HISS predicts that a (110) slab of SrMnZrN3 (film thickness ~9 Å, plane indexed on the ordered lattice) (remark: doubtful: this k-mesh is coarse for a metal) has an ionization energy of 3.77 eV.